Simulation summary

harmonic transition-state theory on rev-vdW-DF2 run on the reaction CH2NC* → CH2* + CN* on Al/Cu-terminated η2-CuAl(001) (axes b < c < a) (remark: this method missed its lab check on barriers) finished: log10 k_f(200 °C) in s⁻¹ = 2.0, log10 k_f(300 °C) in s⁻¹ = 4.1, log10 k_f(400 °C) in s⁻¹ = 5.7, log10 of the backward rate constant in site⁻¹ s⁻¹ at 300 °C and unit coverages = -2.8